Calculated properties

formula, system, functional, Si(central)–H(leaving) bond length [angstrom], unsigned wavenumber of the imaginary mode [cm-1], Si-O distance (forming bond) [angstrom], angle between the forming bond and the leaving-group bond [deg]
first transition state in the aqueous cleavage of the Si-H bond of Si(OSiH3)2(SiH3)-H (a cluster model of silicon's native oxide) by HF2⁻, "3 further explicit waters, etchant at 1 mol/L, associative path; at this point: Si-O forms and H transfer", B3LYP-D4/C-PCM, 1.478, 162, 2.082, 80